Calculated properties

V$_2$TiBi$_6$O$_{16}$ (No. 5)
functional: r²SCAN
electron effective mass along b: 0.94 mₑ
m$_e$* (3° from c*): 2.6 mₑ
electron effective mass along a direction 3° from [100]: 9.3 mₑ

BaAu3P (Cmcm)
functional: r²SCAN
V/N: 22.5 A^3/atom

CoCu$_3$Cs$_2$F$_{10}$ (No. 2)
functional: r2SCAN+U
Cs 5p orbital occupancy per atom: 6.0
occupied Cs 5p band centre relative to the VBM: -6.52 eV
Cu 3d orbital occupancy per atom: 9.1
occupied Cu 3d band centre relative to the VBM: -3.77 eV
Co 3d orbital occupancy per atom: 7.1
occupied Co 3d band centre relative to the VBM: -2.03 eV

Sr2MnAlSe5 (Cmc21)
functional: r2SCAN+rVV10
μ$_{0M}$: 0.21 T
spin polarization at the Fermi level: 100 %

Bi$_2$RhSr (No. 71)
functional: r2SCAN+rVV10
absorptive part ε$_2$ of the interband dielectric function averaged from 800 to 2500 nm: 27

Tm$_3$Li$_2$Ge$_3$ (No. 63)
functional: r²SCAN
Tm 5d orbital occupancy per atom: 2.0
E$_F$-referenced center of mass of the occupied Tm 5d partial DOS: -2.31 eV
Ge 4s orbital occupancy per atom: 1.4
E$_F$-referenced center of mass of the occupied Ge 4s partial DOS: -8.56 eV
Ge 4p orbital occupancy per atom: 3.3
E$_F$-referenced center of mass of the occupied Ge 4p partial DOS: -2.36 eV

NiNb$_2$Se$_4$S$_2$ (No. 12)
functional: r2SCAN+rVV10
Ni 3d orbital occupancy per atom: 8.7
E$_F$-referenced center of mass of the occupied Ni 3d partial DOS: -1.99 eV
Nb 4d orbital occupancy per atom: 4.0
Se 4p orbital occupancy per atom: 4.3
E$_F$-referenced center of mass of the occupied Se 4p partial DOS: -3.01 eV
S 3p orbital occupancy per atom: 4.4

Pt$_{15}$Pd$_4$Ru (No. 123), 99Ru Mössbauer spectrum
functional: r²SCAN
ruthenium isomer shift referenced to metallic ruthenium: -0.39 mm/s
signed quadrupole coupling constant (QCC) of Ru: 0.10 mm/s
EFG tensor eigenvalue V$_{zz}$ for Ru: 1.30 ×10²¹ V/m²
EFG asymmetry parameter η at the Ru site: 0.00

CeUH2Br4 (P-6m2)
functional: r2SCAN+rVV10
Ce 5d orbital occupancy per atom: 1.8
Ce 4f orbital occupancy per atom: 1.2
occupied Ce 4f band centre relative to the VBM: -0.92 eV
U 6d orbital occupancy per atom: 1.9
U 5f orbital occupancy per atom: 2.7
occupied U 5f band centre relative to the VBM: -0.38 eV

YZrRu2 (P4/mmm)
functional: r²SCAN
remark: metallic, and in good metals electrons carry most of the heat
ratio of bulk to shear moduli (K/G): 2.18
longitudinal speed of sound: 5.34 km/s
v$_t$: 2.85 km/s
average sound velocity: 3.18 km/s
θ$_D$: 359 K
κ$_L$,min: 0.88 W/m·K

AgCa$_2$AtO$_6$ (No. 146)
functional: HSE
calculated E$_g$^dir: 0.56 eV
calculated band-gap energy (incl. SOC): 0.53 eV
calculated minimum vertical band gap in the presence of SOC: 0.55 eV

PdRh$_9$Mo$_2$ (No. 123)
functional: r²SCAN
NN Mo–Rh separation: 2.61 Å
shortest Rh–Rh distance: 2.67 Å
NN Rh–Pd separation: 2.71 Å

Zr$_4$CP$_2$N (No. 164)
functional: r²SCAN
electronic DOS at the Fermi energy: 0.38 per eV per atom

BaCO$_3$ (No. 15)
functional: r²SCAN
EFG tensor eigenvalue V$_{zz}$ for C: 3.04 ×10²¹ V/m²
EFG asymmetry parameter η at the C site: 0.04

Mg8PdAg2 (C2/m)
functional: r²SCAN
Im ε$_{inter}$ at ħω = 3 eV: 5.8
Im ε$_{inter}$ at ħω = 5 eV: 1.7

Al$_2$IrNiFe$_2$Mn$_2$ (No. 115)
functional: r²SCAN
average volume of manganese atoms by Bader partitioning: 10.7 Å³
average volume of iron atoms by Bader partitioning: 13.8 Å³
average volume of nickel atoms by Bader partitioning: 15.8 Å³
average volume of iridium atoms by Bader partitioning: 23.8 Å³
average volume of aluminum atoms by Bader partitioning: 5.9 Å³